Calculated properties

the reaction Hf(N(CH3)2)3Cp(g) + SiCl4(g) → HfSi(s) + 4 C2H4(g) + 3 HCN(g) + 4 HCl(g) was studied in r²SCAN+rVV10//rev-vdW-DF2 (remark: this method missed its lab check, putting depositions too far uphill), where its electronic reaction energy equals 12.23 eV, its reaction free energy with each gas at 1 bar (200 °C) equals 4.78 eV, its reaction free energy with each gas at 1 bar (300 °C) equals 3.42 eV and its reaction free energy with each gas at 1 bar (400 °C) equals 2.07 eV.